Calculations on a Vac_O center in Sm2CoScO6 (P21/c, monoclinic) (4e (0.33, 0.03, 0.24)) with r²SCAN with HSE06 band edges (remark: further charges may be stable; 4f levels left out) yield a (+1/+2) double donor level above the valence band of 1.99 eV and a (+1/+2) double donor level below the conduction band of 2.31 eV. Calculations on a Vac_O center in magnesium orthosilicate (P-3m1, trigonal) (Wyckoff position 6i (0.19, 0.81, 0.22)) with HSE (remark: further charges may be stable) yield a (0/+2) transition level above the valence band of 3.51 eV and a (0/+2) transition level below the conduction band of 3.16 eV. With r²SCAN, we obtain for SrAuO2 (Pmma) an electric field gradient Vzz at Au of 30.3 ×10²¹ V/m² and an electric field gradient asymmetry η at the gold nucleus of 0.76. Calculations on the interface between YAu and Ga2AsSb(001) with r²SCAN with HSE06 band edges (remark: this method failed its lab check) yield a ΦBn of 0.01 eV and a ΦBp of 0.40 eV. Calculations on W5Sb4 (I4/m) with r²SCAN yield a shear modulus G of 49.6 GPa, an elastic modulus (E) of 126 GPa, a transverse contraction ratio of 0.27, an incompressibility K of 86.6 GPa and a universal elastic anisotropy (AU) of 3.6. With r²SCAN+U, we obtain for HgIn2NpI6 (R3, rhombohedral) an electric field gradient Vzz at Hg of -0.48 ×10²¹ V/m², an electric field gradient asymmetry η at the mercury nucleus of 0.00, a Hg quadrupolar coupling magnitude of 4.51 MHz and a highest Hg NQR frequency of 2.25 MHz. With HSE06 + spin-orbit coupling, we obtain for conduction electrons in 19H-silicon carbide (P3m1, trigonal) a Seebeck coefficient at 900 K and a carrier concentration of 1e+18 cm⁻³ of -612 μV K⁻¹, a Seebeck coefficient at 900 K and a carrier concentration of 1e+19 cm⁻³ of -415 μV K⁻¹, a Seebeck coefficient at 900 K and a carrier concentration of 1e+20 cm⁻³ of -224 μV K⁻¹ and a Seebeck coefficient at 900 K and a carrier concentration of 1e+21 cm⁻³ of -82 μV K⁻¹. Calculations on AgCrOF4 (P-1, triclinic) with r²SCAN yield a mean spins by Hirshfeld partitioning (Cr) of 1.87 μB. With r²SCAN, we obtain for Ba8PdP2 (C2/m, monoclinic) an atomic volume of 50.9 Å³ per atom. Calculations on ThCr2Ge2 (I4/mmm, tetragonal) with r²SCAN + spin-orbit coupling yield a magnetic anisotropy constant K of 0.27 MJ/m³ and a MCA energy of 0.079 meV per magnetic atom. With r²SCAN+U, we obtain for RbCr3O8 (C2/m) (at 300 K) a frequency ω at which the normalized cumulative κL reaches 50% of 106 1/cm and a frequency ω at which the normalized cumulative κL reaches 90% of 364 1/cm. With r²SCAN, we obtain for Ca6MgRh2 (Immm, orthorhombic) an atomic volume of 29.4 Å³ per atom. Calculations on an In_i center in ordered In0.75Ga0.25P (P-43m, cubic) with r²SCAN with HSE06 band edges yield an unpaired-electron count n_unp at a net charge of +3 of 0.00, an unpaired-electron count n_unp at a net charge of +2 of 1 and an unpaired-electron count n_unp at a net charge of +1 of 0.00. Calculations on MnPd9Bi2 (P4/mmm) with r²SCAN + spin-orbit coupling yield a Mn orbital magnetic moment (spin quantization axis along c) of 0.015 μ_B and a mL(Mn) with spins along the a direction of 0.020 μ_B. With r²SCAN, we obtain for the Ca_La–H_i complex in rhombohedral lanthanum aluminate a metastable (−2/−1) double acceptor level above the valence band of 2.79 eV. With r²SCAN + spin-orbit coupling, we obtain for hole carriers in ZrGeTe (P4/nmm, tetragonal) (remark: The undoped crystal's own electrons and holes change the coefficient by 10 μV/K or more up to 10²¹ per cm³ at 300 K, up to 10²¹ at 600 K and up to 10²¹ at 900 K, and the second set's often at heavier doping and lower temperature too. Those values, of which some even have their sign reversed, hang on the overlap, and on giving electrons and holes the same relaxation time. r2SCAN can close a real gap. HSE06 gives these bands no gap) a Seebeck coefficient at 600 K and a carrier concentration of 1e+18 cm⁻³ of -1 μV K⁻¹, a Seebeck coefficient at 600 K and a carrier concentration of 1e+19 cm⁻³ of -1 μV K⁻¹ and a Seebeck coefficient at 600 K and a carrier concentration of 1e+20 cm⁻³ of -1 μV K⁻¹. Calculations on 193Ir Mössbauer spectroscopy of LaIrAl11 (C2/m, monoclinic) with r²SCAN yield a QS(Ir) of 0.46 mm/s, an electric field gradient Vzz at Ir of 2.86 ×10²¹ V/m² and an electric field gradient asymmetry η at the iridium nucleus of 0.47. With r²SCAN, we obtain for NiIr3 (C2/m, monoclinic) a θCW of 160 K. Calculations on Pa2ZrSe6 (C2/m, monoclinic) with r²SCAN+rVV10 yield an average Bader volume per Pa atom of 21.2 Å³, an average Bader volume per Zr atom of 13.9 Å³ and an average Bader volume per Se atom of 35.3 Å³. With r²SCAN with HSE06 band edges, we obtain for a S_O center in HfNb3O6 (R-3, rhombohedral) (18f site at (0.02, 0.2, 0.67), most favorable growth conditions for the defect) (remark: further charges may be stable) a defect formation energy at the valence band maximum (q = 0) of 1.25 eV. With r²SCAN+U shifted to the HSE06 gap, we obtain for NiP3O9 (P-1, triclinic) a direct contribution to the absorption coefficient at 589 nm of 5.8 per μm. Calculations on AgGa4S7 (Pmn21, orthorhombic) with r²SCAN+rVV10 shifted to the HSE06 gap yield a direct contribution to the absorption coefficient at 589 nm of 5.4 per μm. With r²SCAN, we obtain for PtCuAl (C2/m, monoclinic) an electric field gradient Vzz at Pt of 5.40 ×10²¹ V/m² and an electric field gradient asymmetry η at the platinum nucleus of 0.09. Calculations on ordered InAs0.5P0.5 (P-4m2, tetragonal) with r²SCAN+rVV10 and r²SCAN yield a hole-polaron mass m_pol of 0.48 m0.